{"compound": "FeNi", "space_group": "Pmmm, No. 47", "method": "MACE-MPA-0 (machine-learned potential)", "energy relative to the Pmmn ordering [meV per atom]": -48.21}
{"compound": "HfO4Zr", "space_group": "I-42m, No. 121", "method": "PBE0", "remark": "doubtful: it includes the strain energy of another functional's geometry", "energy relative to the Pmmn ordering [meV per atom]": -0.308}